{"compound": "N/Al(110) (single adatom)", "method": "GGA-PBEsol", "remark": "not checked against measurements", "ΔE_ads from the free atom (negative = exothermic) [eV]": -6.729}
{"compound": "isolated Au adatom on Ni(111) under 1.5% biaxial tensile strain", "method": "r2SCAN+rVV10", "remark": "this method missed its lab check on metal adatoms", "ΔE_ads from the free atom (negative = exothermic) [eV]": -3.629}
{"compound": "Sb/Ta(110) (single adatom)", "method": "r2SCAN+rVV10", "remark": "not checked against measurements", "ΔE_ads from the free atom (negative = exothermic) [eV]": -4.797}